Computed values

Within DFT-r2SCAN, orthorhombic CsH₂PO₂ (Pnma, #62) is found to have a highest phonon frequency of 2334 cm-1, a highest longitudinal phonon frequency at gamma of 2334 cm-1, a mean phonon frequency of 670 cm-1, a Debye temperature of the mean phonon frequency of 1285 K, a widest phonon gap of 1025 cm-1 and a zero point energy of 124.6 meV/atom. Within r2SCAN+rVV10, BiTaF8 (P21/m) is found to have a highest phonon frequency of 727 cm-1, a highest longitudinal phonon frequency at gamma of 727 cm-1, a mean phonon frequency of 268 cm-1, a Debye temperature of the mean phonon frequency of 514 K, a widest phonon gap of 55 cm-1 and a zero point energy of 49.8 meV/atom.